cubic Ga3HfRu in No. 221 | r2SCAN | D_calc 10.19 g/cm3 | signed distance to the hull of all other phases (positive above) 58 meV per atom | cohesive energy 4.71 eV per atom | DOS at the Fermi level 0.42 per eV per atom
CaPtH4 in I4/mcm | r2SCAN | D_calc 6.16 g/cm3 | signed distance to the hull of all other phases (positive above) 90 meV per atom | cohesive energy 3.33 eV per atom
rhombohedral Cu4KSb2 in No. 166 | r2SCAN | D_calc 6.17 g/cm3 | cohesive energy 3.24 eV per atom | DOS at the Fermi level 0.241 per eV per atom
BaLuInTe4 in Pnma | r²SCAN+rVV10 | D_calc 6.62 g/cm3 | signed distance to the hull of all other phases (positive above) 49 meV per atom | cohesive energy 4.09 eV per atom
orthorhombic dithorium trisulfide (Th2S3) in No. 62 | PBE | D_calc 7.98 g/cm3 | signed distance to the hull of all other phases (positive above) 1 meV per atom | cohesive energy 6.32 eV per atom | DOS at the Fermi level 0.65 per eV per atom; vs observed: density 7.87 g/cm³ (orthorhombic)
monoclinic Ca5N6Si2 in No. 15 | r2SCAN | D_calc 3.07 g/cm3 | signed distance to the hull of all other phases (positive above) -36 meV per atom | cohesive energy 5.08 eV per atom
ThCr2Si2-type Co2LaP2 in No. 139 | r2SCAN | D_calc 6.64 g/cm3 | signed distance to the hull of all other phases (positive above) -8 meV per atom | cohesive energy 5.04 eV per atom | DOS at the Fermi level 0.49 per eV per atom
tetragonal H4Pb2Zr3 in No. 139 | r2SCAN | D_calc 8.93 g/cm3 | signed distance to the hull of all other phases (positive above) 92 meV per atom | cohesive energy 3.97 eV per atom | DOS at the Fermi level 0.42 per eV per atom
Cs2TeS3 in Pnma | r²SCAN+rVV10 | D_calc 3.32 g/cm3 | signed distance to the hull of all other phases (positive above) 44 meV per atom | cohesive energy 3.07 eV per atom
cubic CaPt3S4 in No. 223 | r²SCAN+rVV10 | D_calc 8.68 g/cm3 | cohesive energy 5.06 eV per atom | DOS at the Fermi level 0.032 per eV per atom
tetragonal pentaniobium trisilicide (Nb5Si3) in No. 140 | PBE | D_calc 7.02 g/cm3 | signed distance to the hull of all other phases (positive above) -56 meV per atom | cohesive energy 6.76 eV per atom | DOS at the Fermi level 0.41 per eV per atom; vs observed: density 7.19 g/cm³ (β, X-ray)
HfRh in Pm-3m, no spin | r²SCAN+rVV10 | D_calc 13.71 g/cm3 | cohesive energy 7.13 eV per atom | DOS at the Fermi level 0.857 per eV per atom
tetragonal NiO4Sr2 in No. 139 | r²SCAN+U | D_calc 5.48 g/cm3 | DOS at the Fermi level 0.655 per eV per atom
BaSi in Pnma | PBE | D_calc 4.40 g/cm3 | signed distance to the hull of all other phases (positive above) 11 meV per atom | cohesive energy 3.66 eV per atom | DOS at the Fermi level 0.23 per eV per atom; vs observed: BaSi (Cmcm): density 4.433 g/cm³ (X-ray)
monoclinic Ir2PtRh2 in No. 12 | r2SCAN | D_calc 18.37 g/cm3 | cohesive energy 6.16 eV per atom | DOS at the Fermi level 1.148 per eV per atom
monoclinic Nb3Ni4Si6Ti3 in No. 8, without spin polarization | r2SCAN | D_calc 6.25 g/cm3 | cohesive energy 5.78 eV per atom | DOS at the Fermi level 0.468 per eV per atom
face-centered tetragonal indium metal | PBE | D_calc 6.93 g/cm3 | cohesive energy 2.31 eV per atom | DOS at the Fermi level 0.45 per eV per atom; vs observed: density 7.3 g/cm³ (face-centred tetragonal, 293 K), cohesive energy 243.3 kJ/mol (sublimation enthalpy at 298 K)
tetragonal Br4Cs2F2Pd in No. 139 | r²SCAN+rVV10 | D_calc 4.49 g/cm3 | signed distance to the hull of all other phases (positive above) 67 meV per atom | cohesive energy 3.05 eV per atom
trigonal Al2Au4CV2 in No. 164 | r2SCAN | D_calc 11.99 g/cm3 | cohesive energy 4.52 eV per atom | DOS at the Fermi level 0.366 per eV per atom
CsTaNbS4 in Pmm2 | r2SCAN | D_calc 5.12 g/cm3 | signed distance to the hull of all other phases (positive above) -14 meV per atom | cohesive energy 5.29 eV per atom | DOS at the Fermi level 0.35 per eV per atom
TmCuSi in P-6m2, no spin | r2SCAN | D_calc 8.03 g/cm3 | DOS at the Fermi level 0.496 per eV per atom
rhombohedral lithium oxide chloride (Li3OCl) in No. 166 | r2SCAN | D_calc 1.90 g/cm3 | signed distance to the hull of all other phases (positive above) 140 meV per atom | cohesive energy 3.65 eV per atom
tetragonal AsBaMg in No. 129 | PBE | D_calc 3.96 g/cm3 | cohesive energy 2.89 eV per atom | DOS at the Fermi level 0.62 per eV per atom
rhombohedral lead metagermanate (PbGeO3) in No. 148 | vdW-DF3-opt2 | D_calc 7.07 g/cm3 | signed distance to the hull of all other phases (positive above) -7 meV per atom; vs observed: PbGeO3 (phase not stated): density 6.54 g/cm³ (single crystal)